Simulation summary

According to r2SCAN meta-GGA, InAlSi2O6 [Cc] has a density of 2.76 g/cm³, an energy above competing phases of 63 meV/atom and a cohesive energy of 5.97 eV/atom.

At the r2SCAN+U level, Fe3O2F4 [Amm2, #38] shows a volume of 11 Å³/atom.

At the r2SCAN+U level, Ca4MgO5 [R-3m, #166] shows a calculated least direct gap of 4.60 eV.

At the r2SCAN+rVV10 level, ordered AuI2.5Br0.5 [P1, #1] shows a magnetic moment of 0.0 μB/atom.

According to HSEsol, ordered Ba0.5Ca0.5PSe3 [P21, #4] has a calculated band gap of 3.1 eV.

According to r2SCAN meta-GGA, gamma-TiAl [P4/mmm] has a volume of 16 Å³/atom.

According to r2SCAN+rVV10, defect chalcopyrite CdGa2Se4 [I-4] has a magnetic moment of 0.0 μB/atom.

According to DFT (PBE), YRuIrGa2 [P4/nmm] (no spin) has a formation energy of -0.5 eV/atom.

According to r2SCAN meta-GGA, TlNi(CN)3 [C2, #5] (no spin) has a formation energy of 0.2 eV/atom.

According to r2SCAN+rVV10, Li2Nb3Tc3Te6 [P-6] has a formation energy of -0.5 eV/atom.

According to r2SCAN+U, CsGaO2 [I-42d, #122] has a density of 5.48 g/cm³.

According to HSE06+D3, platinum diiodide [I41/a, #88] has a calculated band gap of 2.0 eV.